Computed values

## Ca2MgPAs [Cmc2_1]
rev-vdW-DF2 results
remark: doubtful: it includes the strain energy of another functional's geometry
energy of formation: -1.12 eV/atom

## RbCdYBrCl5 [P1]
GGA-PBEsol results
bulk modulus: 14 GPa

## Lu2CoNi3 [R-3m]
GGA-PBEsol results
volume: 14.0 Å³/atom

## ZrSn2SiO8 [Cmm2]
r²SCAN results
density: 6.013 g/cm³
mean distance to the nearest neighbour: 1.908 Å
lattice constant a: 6.563 Å
lattice constant b: 6.593 Å
lattice constant c: 6.187 Å
mean distance from the Zr site to its 6 nearest neighbours: 2.083 Å

## Ta2V2CN [P3m1]
GGA-PBEsol results
energy of formation: -0.76 eV/atom

## Cd3STe2 [Imm2], -3% biaxial strain in the (001) plane
HSE results
lattice constant a: 4.344 Å
lattice constant b: 13.06 Å
lattice constant c: 6.563 Å
density: 5.570 g/cm³
mean distance to the nearest neighbour: 2.636 Å
shortest distance from Te to its first shell of neighbours: 2.805 Å

## Ti6PtGa [Pm-3]
GGA-PBEsol results
bulk modulus: 146 GPa

## CaGe2Ir2 [I4/mmm]
GGA-PBEsol results
density of states within about 0.2 eV of the Fermi level: 0.647 states/eV per atom
Drude plasma energy (mean over directions): 5.544 eV
Drude plasma energy (in the basal plane): 5.675 eV
Drude plasma energy (along c): 5.272 eV
resistivity times mean free path, ρλ (mean over directions): 9.940 10⁻¹⁶ Ω m²
resistivity times mean free path, ρλ (in the basal plane): 9.531 10⁻¹⁶ Ω m²

## ZrPtS3Te [P3m1]
DFT-LDA results
energy of formation: -0.89 eV/atom

## PbO2 [Pnnm], at 1.5 GPa
DFT-LDA results
remark: doubtful: the cell may not be fully relaxed
lowest optical phonon at the zone centre (negative if imaginary): -30.99 cm⁻¹

## LaRu2P2 [I4/mmm]
HISS results
density of states within about 0.2 eV of the Fermi level: 0.352 states/eV per atom

## Ag2ZnSiS4 [I-4], +0.8% strain applied along the [110] axis
HSE results
lowest optical phonon at the zone centre (negative if imaginary): 36.91 cm⁻¹

## B2PSb [R3m]
PET-OMat-S (machine-learned potential) results
mean lattice thermal conductivity at 300 K: 134.0 W/(m K)
lattice thermal conductivity across the c axis at 300 K: 142.6 W/(m K)
lattice thermal conductivity along the c axis at 300 K: 116.9 W/(m K)
mean lattice thermal conductivity at 300 K with a single isotope of each element: 156.7 W/(m K)

## Zr3Rh6Fe2Co [C2/m]
r²SCAN results
remark: not the ground state
density of states within about 0.4 eV of the Fermi level: 0.554 states/eV per atom
spin polarisation near the Fermi level: -68.72 %
largest spin moment on one atom: 3.376 μB

## MgCd3SeTe3 [Pmm2]
evGW0@r²SCAN results
calculated smallest direct gap: 2.018 eV

## GaAlSSe2 [Cc]
HSE results
lowest optical phonon at the zone centre (negative if imaginary): 67.41 cm⁻¹